First-principles data

Q: What does DFT-r2SCAN give for the complex formed by strontium incorporated on the hafnium sublattice and yttrium incorporated on the hafnium sublattice in monoclinic HfO₂ [P2₁/c, No. 14]?
A: The pairing energy (Sr(Hf)²⁻ + Y(Hf)⁻ ⇌ (Sr(Hf)-Y(Hf))³⁻, energy released on pairing) is -0.34 eV.

Q: What does PBE0 give for As on Si's site next to As on Si's site in α-quartz SiO2 [P3221] (remark: the host may rearrange around As_Si–As_Si(0))?
A: The pairing energy (As(Si)⁻ + As(Si)⁺ ⇌ (As(Si)-As(Si))⁰, energy released on pairing) is 2.00 eV.

Q: What does DFT-HSE06 give for the complex formed by calcium incorporated on the aluminum sublattice and magnesium incorporated on the aluminum sublattice in alpha-Al₂O₃ [R-3c, No. 167]?
A: The pairing energy (EF = Ev + Eg/2, energy released on pairing) is -0.48 eV, the pairing energy (n-type limit, EF = Ec, energy released on pairing) is -0.48 eV and the pairing energy (neutral defects, energy released on pairing) is 0.91 eV.

Q: What does DFT-r2SCAN give for Cl on O's site next to La on Zr's site in monoclinic ZrO2 [P21/c] (remark: the host may rearrange around Cl_O(+3); the host may rearrange around La_Zr(+1))?
A: The pairing energy (Cl(O)³⁺ + La(Zr)⁺ ⇌ (Cl(O)-La(Zr))⁴⁺, energy released on pairing) is 0.65 eV.